Q: What does B2GP-PLYP-D3(BJ)//ωB97X-D3(BJ) give for the gas-phase electron-impact dissociative ionization WF$_6$ + e⁻ → F⁺ + WF$_5$ + 2e⁻ (remark: not checked against measurements)?
A: The thermochemical threshold energy at 0 K is 22.43 eV.

Task: estimate the PBE0-D3(BJ)//ωB97X-D3(BJ) result for the gas-phase dissociative ionization e⁻ + Ta(NtBu)(NH2)3 → Ta(NtBu)(NH2)2 + NH2⁺ + 2 e⁻ (remark: not checked against measurements).
Answer: thermochemical threshold energy at 0 K 15.43 eV

Task: estimate the ωB97M-V//ωB97X-D3(BJ) result for the gas-phase dissociative ionization e⁻ + LaCl3(NCMe) → LaCl2(NCMe) + Cl⁺ + 2 e⁻ (NCMe: acetonitrile) (remark: not checked against measurements).
Answer: thermochemical threshold energy at 0 K 18.11 eV

Q: What does PBE0-D3(BJ)//ωB97X-D3(BJ) give for the gas-phase dissociative electron attachment e⁻ + V(OMe)3 → V(OMe)2⁻ + OCH3 (remark: not checked against measurements)?
A: The thermochemical threshold energy at 0 K is 3.07 eV.